According to HSE, Mn2AuC [C2/m] has a V/N of 13.0 A^3/atom.
At the MACE-MPA-0 (machine-learned potential) level, ScZnRhO4 [Imma] shows a heat of formation of -2.07 eV/atom.
According to r²SCAN, Cd2AuZn3 [R-3m] has a density of states within about 0.2 eV of the Fermi energy of 0.241 states/eV per atom, an orientationally averaged unscreened plasma frequency of 6.861 eV, an ωp (basal plane) of 7.274 eV, a c-axis Drude plasma frequency of 5.950 eV, a ⟨ρλ⟩ (orientational average) of 13.33 10⁻¹⁶ Ω m² and a basal-plane ρλ of 12.14 10⁻¹⁶ Ω m².
At the r²SCAN level, Ca6CuAu2Bi3 [Immm] shows a V/N of 27.0 A^3/atom.
According to GGA-PBEsol, SrPdF6 [Fm-3m] (remark: without LO-TO splitting) has a maximum zone-center phonon frequency (no LO-TO splitting) of 610 cm-1.
At the WC level, PdPt2Al3 [P4/mmm] shows a heat of formation of -0.91 eV/atom.
According to GGA-PBEsol, Ge5S3Te2 [C2/m] has a heat of formation of -0.17 eV/atom.
At the r2SCAN+rVV10 level, Pt4Pd6LiZn [I4/mmm] shows a density of states within about 0.4 eV of the Fermi energy of 1.059 states/eV per atom.
According to r²SCAN, Ge2Si2C [R3m] has a lowest zone-center optical phonon frequency (negative if imaginary) of 55.38 cm-1.
At the r²SCAN level, In2GaAlO6 [P-6m2] (at 10 GPa) shows a unit cell dimension a of 3.245 Å, a c-axis lattice parameter of 11.79 Å, a ρ of 6.523 g/cm^3, a mean distance to the closest neighbouring atom of 1.931 Å, a shortest center-to-vertex distance in the O coordination polyhedron of 1.837 Å and a longest O–X distance (X = first-shell neighbor) of 2.152 Å.
According to PET-MAD-S 1.6 (machine-learned potential), Fr2WOCl5 [I4mm] (+3% biaxial strain parallel to (001)) has a V/N of 30.6 A^3/atom.
According to GGA-PBEsol, FeSeS [Pmn21] (+0.75% shear, axes [010] and [001]) has a strain energy of 0.364 meV/atom and a shear stress component of 1.081 GPa.
At the rev-vdW-DF2 level, TiPt2Se6 [P-3m1] (under 8 GPa pressure) shows a density of states within about 0.2 eV of the Fermi energy of 0.288 states/eV per atom.
According to rVV10, AuH4WNS4 [I-4] (remark: doubtful) has a hole conductivity effective mass (directional harmonic mean) of 2.832 m_e.
According to B1WC, BeZnSe2 [Pna21] (under 6 GPa pressure) has a calculated E_gap of 3.83 eV.
At the rVV10 level, GdHAt2 [P63/mmc] shows a ρ of 8.198 g/cm^3, a mean distance to the closest neighbouring atom of 2.828 Å, a unit cell dimension a of 4.121 Å, a c-axis lattice parameter of 15.93 Å and a mean Gd-site bond distance (CN = 3) of 2.379 Å.
According to HSE, CrNbHfN3 [Imm2] has a density of states within about 0.4 eV of the Fermi energy of 0.280 states/eV per atom, a spin polarisation near the Fermi level of 13.29 % and a largest local magnetic moment (spin contribution) of 2.829 μB.
According to HSE, ZrNbAs [I4/mmm] (+0.8% biaxial strain parallel to (001)) has a V/N of 18.4 A^3/atom.
At the GGA-PBEsol level, ordered Mo0.5W0.5Pt4 [P4/m] shows a heat of formation of -0.29 eV/atom.
According to PET-OMat-S (machine-learned potential), BaSr3SbBr5 [Imm2] (-1.6% biaxial strain in the (010) plane) has a V/N of 37.8 A^3/atom.
At the r²SCAN level, Rb4AuI2Cl [P2/m] shows a lowest zone-center optical phonon frequency (negative if imaginary) of 24.84 cm-1, an orientationally averaged electronic relative permittivity εr,∞ of 2.779 and a n∞ (orientational average) of 1.667.
At the r²SCAN level, BaCrF6 [R-3m] (-1% biaxial strain parallel to (0001)) shows a lattice strain Δd/d0 of the (0001) planes of 0.516 %.
At the GGA-PBEsol level, SrGaSi [I41md] shows a bulk resistivity at room temperature of 70.4 μΩ-cm.
According to HSE, RuRhGa2 [P4/mmm] has a calculated E_gap of 0.00 eV.
According to GGA-PBEsol, V2Pd [P4/nmm] has a heat of formation of -0.19 eV/atom.
At the MACE-MPA-0 (machine-learned potential) level, Li2GeSe3 [Cc] shows a lowest zone-center optical phonon frequency (negative if imaginary) of 49.55 cm-1.
At the r²SCAN level, ordered Mg0.5Zn0.5S0.25Te0.5Se0.25 [Pm] (using the Cd2Zn2STe2Se cell parameters) (remark: without LO-TO splitting) shows a maximum zone-center phonon frequency (no LO-TO splitting) of 306 cm-1.
According to MVS, Sc2Te3 [R-3c] has a hole conductivity effective mass (directional harmonic mean) of 0.218 m_e.
In the lab, InTe (Fm-3m) shows a bulk modulus of 69.7 GPa (6-coordinate). At the GGA-PBEsol level, InTe-II shows a K0 of 50 GPa.
According to PBEsol+DMFT, PdAlTe4 [C2/m] (-1.6% biaxial strain parallel to (001)) has a max. long-lived d moment (PM state) of 0.016 μB, a highest instantaneous on-site magnetic moment of the d electrons of 0.819 μB and a quasi-particle mass in units of the bare band mass of 1.005.
According to TM, GaAl2PBi2 [Imm2] has a V/N of 27.2 A^3/atom.
According to PBE0+SOC, Al2GeS [I-42d] has a lowest zone-center optical phonon frequency (negative if imaginary) of 101.7 cm-1.